According to scalar-relativistic r2SCAN, an isolated pair of neutral V and Mn atoms (lowest electronic state found, relative to the separate atoms) (remark: not checked against measurements; r2SCAN's free V atom has a configuration that isn't the lowest in CCSD(T)) has an interaction energy (0.8 Å apart) of 149.8 eV, an interaction energy (0.9 Å apart) of 83.93 eV, an interaction energy (1 Å apart) of 46.58 eV, an interaction energy (1.1 Å apart) of 24.43 eV, an interaction energy (1.2 Å apart) of 11.50 eV and an interaction energy (1.3 Å apart) of 4.407 eV.
According to scalar-relativistic LDA, a single gas-phase pair of neutral Ne and Cd atoms (lowest-energy state found, zero impact parameter, as a function of c.m. collision energy) (remark: not checked against measurements) has a distance of closest approach (at 1000 eV) of 0.4914 Å and a distance of closest approach (at 3000 eV) of 0.3227 Å.